Calculated properties

We ran DFT (r2SCAN) on Zn-for-Al substitution at the (101)[010] symmetric tilt grain boundary in the θ phase CuAl₂ (0.92 nm² per solute atom) (remark: not checked against measurements; a lower structure of the clean boundary exists) and found that its solute segregation energy to the energetically preferred site from a substitutional site in bulk CuAl₂ (negative if bound) is -0.22 eV.
We ran RPBE+D4 on P substituting for Al at the coincidence interface of Al-terminated θ-CuAl2(001) with two sheets of graphene (interfacial area of 1.08 nm² per solute, 3:20 surface-cell matching, rotated 15°, strains of 3.5% and -0.4% applied to the graphene) (remark: not checked against measurements; an idealized interface, with no sites tried inside the graphene) and found that its solute segregation energy to the energetically preferred site from a substitutional site in bulk CuAl₂ (negative if bound) is -0.68 eV.
We ran RPBE on Cl substituting for Cu at the metastable form of the coincidence interface of Al-terminated θ-CuAl2(001) with N-terminated WC-type TaN(0001) (one solute atom per 1.08 nm², matched at 3:15 surface cells, rotated by 15°, TaN strained by 0.1% and -3.7%) (remark: not checked against measurements; an idealized interface, with no sites tried inside the TaN; the clean interface may be only metastable; a lower structure may exist; the solute relaxes over 1 Å off that site) and found that its solute segregation energy to the energetically preferred site from a substitutional site in bulk CuAl₂ (negative if bound) is -2.36 eV.
When S substituting for Al at the coincidence interface of Al-terminated θ-CuAl2(001) with TiN(001) (Γ = 1/0.72 atoms/nm², 1:4 interface supercell, twisted by 0°, TiN lattice strained 0.3% and 0.3%) is calculated with DFT-PBEsol (remark: not checked against measurements; an idealized interface, with no sites tried inside the TiN; the solute relaxes over 1 Å off that site), the solute segregation energy to the energetically preferred site from a substitutional site in bulk CuAl₂ (negative if bound) is -0.15 eV.
When Al substituting for Cu at the coincidence interface of Al-terminated θ-CuAl2(001) with O-terminated α-quartz SiO2(0001) (antisite in place of Cu, 2.2 Å away from the interface plane, areal density one antisite per 1.08 nm², 3:5 cell matching, rotation angle 15°, SiO₂ in-plane strains of 3.5% and -0.4%) is calculated with DFT (r2SCAN) (remark: not checked against measurements; an idealized interface, with no sites tried inside the SiO2; the partner has distorted), the segregation energy E_seg (zero: solute substituting in bulk CuAl₂, negative: bound) is 0.54 eV.
When S substituting for Cu at the coincidence interface of Al-terminated θ-CuAl2(001) with Ti(0001) (Γ = 1/1.08 atoms/nm², 3:15 interface supercell, twisted by 15°, Ti lattice strained 0.1% and -3.6%) is calculated with DFT-PBEsol (remark: not checked against measurements; an idealized interface, with no sites tried inside the Ti; the partner has distorted; the interface was relaxed in a higher electronic state; the solute relaxes over 1 Å off that site), the solute segregation energy to the energetically preferred site from a substitutional site in bulk CuAl₂ (negative if bound) is -2.48 eV.